At the PBEsol ΔSCF on r2SCAN+rVV10 geometries level, a surface Ru atom (bonded to H and 9 Ru; 1.2 Å below the adsorbate-free surface's top heavy atom) beside the adsorbed product of the step H2O → OH* + H* (H2O dissociates at a bond to H) on 0.25 ML O(hcp)/Ru(0001)-(2×2) (surface coverage 0.99 nm⁻²) (remark: the product may have lower forms) shows an E_B(Ru 3d5/2) (E_F = 0, calibrated to one experimental line) of 279.55 eV and a Ru 3d5/2 binding energy shift relative to the substrate peak of -0.44 eV.